DFT results

When the reactant complex (RC) for the ligand-exchange reaction MoCl5 + AlH(CH3)2 → MoHCl4 + Al(CH3)2Cl in the gas phase (doublet state) is calculated with ωB97X-D3(BJ), the length of the Mo–Cl bond that is cleaved in the reaction is 2.37 Å, the MBO of the Mo–Cl bond that breaks in the reaction is 0.86, the length of the Al–H bond that is cleaved in the reaction is 1.61 Å, the MBO of the Al–H bond that breaks in the reaction is 0.91, the Mo–H distance (bond formed in the reaction) is 4.05 Å and the Mayer bond order of the Mo–H bond formed in the reaction is 0.02.
We ran ωB97X-V on the transition state for the gas-phase ligand-exchange reaction MoCl4 + SiH2Cl2 → MoHCl3 + SiHCl3 (triplet channel) and found that its r_Mo–Cl (breaking bond) is 2.51 Å, its Mayer bond index of the breaking Mo···Cl bond is 0.56, its r_Si–H (breaking bond) is 1.59 Å, its Mayer bond index of the breaking Si···H bond is 0.57, its Mo···H separation in the nascent bond is 1.87 Å and its Mayer bond order between the bond-forming Mo and H atoms is 0.35.
We ran ωB97X-D3(BJ) on the transition state for conversion of MoCl4 and HCOOH into Mo(HCOO)Cl3 and HCl by homogeneous vapor-phase protonolysis (triplet channel) and found that its r_Mo–Cl (breaking bond) is 2.69 Å, its Mayer bond index of the breaking Mo···Cl bond is 0.38, its r_H–O (breaking bond) is 2.25 Å, its Mayer bond index of the breaking H···O bond is 0.00, its Mo···O separation in the nascent bond is 1.98 Å and its Mayer bond order between the bond-forming Mo and O atoms is 0.84.
We ran ωB97X-D3(BJ) on the reaction MoOCl4(g) + Si2Cl6(g) → MoO(SiCl3)Cl3(g) + SiCl4(g) and found that its first reactant's reacting Mo–Cl bond length is 2.27 Å, its Mayer bond order (MBO) of the reactive Mo–Cl bond in the first reactant is 1.09, its Hirshfeld charge of Mo in the first reactant is 0.82 e, its silicon-silicon internuclear separation in the reacting bond of the second reactant is 2.31 Å, its Mayer bond order of the reactive silicon–silicon bond in reactant 2 is 0.90 and its second reactant's Hirshfeld charge on the reaction-site silicon atom is 0.24 e.